- Ba4Ti3O10 (space group No. 42): r2SCAN, of the electrons alone, at long wavelengths birefringence magnitude 0.061, refractive index (RI) 2.229
- GaAlSb2 (space group R3m): a calculation of effective masses (r2SCAN on HSE06's structure, without spin-orbit coupling) energy separation between the highest and second-highest valence bands at the VBM k-point 0.00 eV
- potassium pentafluorotellurate(IV) (KTeF5) (space group No. 57): G0W0@r2SCAN (with r2SCAN's spin-orbit coupling added) computed G0W0+SOC direct band gap 9.34 eV, computed difference between the direct and fundamental band gaps (G0W0+SOC) 0.25 eV
- Dy2FeCo3 (space group No. 166): r2SCAN meta-GGA B_0 117 GPa
- Ba5In6O14 (space group No. 36): r2SCAN meta-GGA magnetic moment per atom 0.00 μ_B/atom
- Hg2Ge2AsP3 (space group No. 5): Boltzmann equation in r2SCAN wave-like tunneling fraction of the lattice thermal conductivity at room temperature from the Boltzmann transport equation with r2SCAN 3.00 %, mean relative phonon linewidth at room temperature (r2SCAN) 1.5 %
- Ca4Nb25O40 (001) surface (space group No. 10): r2SCAN meta-GGA γ_surf 0.71 J m⁻²
- Ti6Ga2N (space group No. 164): r2SCAN meta-GGA magnetic moment per atom 0.00 μ_B/atom
- Pd5Te (space group No. 12): r2SCAN+rVV10 ΔE_f -0.20 eV/atom
- In2AlP3 (space group I-4m2): r2SCAN+rVV10 G 39 GPa, Young's modulus 99 GPa
- SrNdPt4 (space group No. 216): r2SCAN meta-GGA plasma frequency anisotropy ω_p,mid/ω_p,max along the principal axes 1, flat-surface absorptance averaged over the solar spectrum 40 %, visible light transmittance of a film 10 nm thick 25 %, plasmonic quality factor −ε_1/ε_2 at 633 nm 0.15, R(633 nm) 59 %, reflectance difference between polarizations at 633 nm 0 points
- Ti2GaN MAX phase: r2SCAN+rVV10 plasma frequency anisotropy ω_p,mid/ω_p,max along the principal axes 1, flat-surface absorptance averaged over the solar spectrum 45 %, visible light transmittance of a film 10 nm thick 19 %, plasmonic quality factor −ε_1/ε_2 at 633 nm 0.00, R(633 nm) 50 %, reflectance difference between polarizations at 633 nm 6 points
- Ti3MoB4 (space group No. 6): r2SCAN meta-GGA square root of the Fermi-surface average of v_F² 3.57 10⁵ m/s, ω_p,a 2.92 eV, plasma energy along the b direction 4.81 eV, ħω_p,c 2.59 eV
- Cs2Au4Cd5 (111) surface (space group No. 69): r2SCAN meta-GGA γ_surf 0.38 J m⁻²
- Ga2VO4 (space group No. 74): HSE06 hybrid DFT computed minimum direct band gap 0.75 eV
- MnCo2Ga4 (space group No. 166): r2SCAN meta-GGA cell volume per atom 13.3 Å³ per atom